hydroxylated monoclinic HfO2(-111), with 2.3 terminal OH and 2.3 bridging OH per nm², band of the antisymmetric Hf-O stretch of O bonded to three Hf and Mo (mixed with the Hf-O stretch of O bonded to Hf and Mo; Mo-O stretch of O bonded to three Hf and Mo; one mode per cell) at the reacting site before the step O-MoO2Cl* + H2O → O-MoO2(OH)* + HCl (earlier: MoO2Cl2 binds at O-H and loses Cl as HCl), 1.3 nm² cell by rev-vdW-DF2 (remark: not checked against measurements; less sure, as it couples to atoms that were held) → IR band intensity per simulation cell (electric field along the surface normal) 0.2 km/mol
diamond (C), (C_{i} + Ge_{C}) complex, charge -2, atom: C with 3 C at 1.32 to 1.38 Å, part of the defect by HSE06 ΔSCF on r2SCAN geometries (remark: such values missed their lab check; one k-point can split like atoms by about 0.3 eV) → C 1s core-level binding energy shift from the defect-free crystal -7.65 eV
a-In-Ga-O (cation ratio In:Ga = 2:1), H atom (neighbours Ga at 1.53 Å (which has 3 O); nearest O at 2.59 and 2.63 Å) at interstitial H (charge -1; as H on metal; nearest metals Ga at 1.5 Å, In at 2.5 Å, Ga at 2.6 Å, Ga at 3.1 Å and In at 3.4 Å) by r2SCAN (remark: such values missed their lab check, which had only other elements; a learned potential made the glass; usually not the lowest form at this charge; includes a lasting rearrangement of the glass) → ²H quadrupole coupling constant C_Q 0.084 MHz, quadrupolar asymmetry parameter ηQ 0.08
bixbyite Y2O3, N_{O}, total spin moment of 1 μB in the 0 charge state and 0 μB in the -1 charge state by r2SCAN (remark: such values missed their lab check) → luminescence band width at 0 K for capture of an electron by the defect with charge 0 0.52 eV
isolated slab with 6 metal-atom layers built from bulk non-polar Pbcn Hf0.5Zr0.5O2 in the (100) orientation, Miller indices referred to a 4.9 × 5.7 × 5.2 Å cell, alternating Hf and Zr planes, 1 O each replaced by 2 F per surface per 30 Å² cell by r2SCAN+rVV10 (remark: not checked against measurements) → surface stress σs parallel to the 5.21 Å side of the cell (+ tensile, − compressive) -0.83 N/m, tension-positive surface stress at right angles to the cell's 5.21 Å side 0.19 N/m, shear surface stress along the 5.21 Å cell edge (absolute value) 0.54 N/m
bare Ni(111), ordered monolayer of the amine C8H19N (R-NH2 → RNH2*, R = octyl), 4.81 molecules per nm², 1 per cell by rev-vdW-DF2 (remark: not checked against measurements) → monolayer formation energy per molecule from the uncoated substrate and the vapor (negative values favorable) -1.43 eV, grafting energy per unit area from the vapour onto the ungrafted surface (negative = favourable) -6.9 eV/nm², WF of the uncoated surface 5.36 eV
interstitial H in amorphous In-Nb oxide (In:Nb = 5:1), mean over sites by HSE06 (relaxed in HSE06) (remark: a learned potential made the glass; not checked against measurements; the RPA puts such levels lower in energy; single trapped electrons weren't searched, and may be lower in hybrids) → +1/-1 charge-state transition level measured downward from the CBM (non-hydride configurations excluded at -1) -0.77 eV
2H-MoS2 (space group P63/mmc) doped with 2.3×10²¹ cm⁻³ oxygen occupying 6.25% of the sulfur sites, periodically doped bulk layered solid, neutral dopants, cell held at the pristine r2SCAN+rVV10 size and shape, no spin-orbit interaction by r2SCAN on r2SCAN+rVV10 geometries (remark: not checked against measurements) → shift with doping of the lowest-lying state of the split conduction band minimum (CBM) 0.047 eV, fraction of conduction-band-edge spectral weight in the lowest of the split levels 69 %, conduction band edge shift ΔEc on doping (second-lowest split level) 0.188 eV, spectral weight of the second-lowest level of the split conduction band edge 24 %